Computed values

bare a-InGaZnO4, F atom (in CF; bonded to C) of reacted CF2 (split into CF (on Ga and O) and F (on Ga and Zn)), adsorbed at an areal density of 0.86/nm²
functional: PBEsol ΔSCF on r2SCAN+rVV10 geometries
remark: its lab check passed, but had no case like this; one small patch, and a learned potential made the glass; other products may be lower; less sure, as electrons probably drifted into a level that the hole pulls down
core-level F 1s binding energy (from the vacuum level of the adsorbate-free surface, calibrated to one measured line): 694.01 eV

α-cristobalite SiO2(101) with 4.9 OCH3 per nm², reaction OMe* + BuSH → SBu* + MeOH (BuSH = butanethiol), 1.63 nm² cell
functional: ωB97M-V//r2SCAN+rVV10 with a CCSD(T) cluster correction
remark: not checked against measurements
reaction energy (from the separated reactants to the adsorbed products): -0.03 eV
reaction energy (from the separated reactants to the separated products): 0.39 eV
desorption energy of the gaseous product: 0.42 eV